First-principles data

crystal & system & functional & remark & result \\
\hline
glassy GeSe$_{2}$ & reaction Se-Se + H2 → Se-H + H-Se of one molecule with one Se-Se bond, at one 2.35 Å bond picked as typical, with the attacked Se bonded to 1 Se and 1 Ge, and the leaving Se to 1 Se and 1 Ge at an angle of 94° to the bond & r2SCAN+rVV10 & a learned potential made the glass & zero-point energy correction to the pre-reaction complex energy (relative to the free gas and the empty glass) 0.05 eV; ΔZPE of reaction (vs. free molecule + bare glass) 0.12 eV \\
amorphous GeSe & reaction Ge-Ge + HF → Ge-F + H-Ge of one molecule with one Ge-Ge bond, at one 2.53 Å bond picked as typical, with the attacked Ge bonded to 2 Se and 2 Ge, and the leaving Ge to 2 Se and 2 Ge at angles of 95°, 108° and 139° to the bond & r2SCAN+rVV10 & a learned potential made the glass & zero-point energy correction to the pre-reaction complex energy (relative to the free gas and the empty glass) 0.04 eV; zero-point energy (ZPE) contribution to the transition state energy, referenced to the isolated molecule and the empty glass -0.10 eV \\